Bi₃SbS₄Te₂ (#8); r2SCAN+D3(BJ) (remark: doubtful: the cell and its end members may not have kept one structure); ΔE_mix vs. R3m Bi₂S₂Te and R3m Sb₂S₂Te -7.857 meV per atom